Within ωB97M-V//r²SCAN+rVV10 with a CCSD(T) cluster correction, the reaction O-Si(nPr)Cl2* + H → O-SiCl2* + C3H8 (ligand's removal by a hydrogen atom; following O-H* + Si(nPr)Cl3 → O-Si(nPr)Cl2* + HCl; the grafted Si is bonded to one O of the surface) on OH-terminated α-cristobalite SiO$_{2}$(101), 4.9 single SiOH/nm² (lateral cell area of 1.63 nm²) (remark: not checked against measurements) is found to have an activation barrier from the adsorbed state of 1.26 eV, a transition state energy with respect to the isolated reactants of 1.34 eV, a reverse barrier relative to an intermediate state of 1.93 eV and an overall activation energy, largest rise from any state to a later one, with desorption included of 1.34 eV.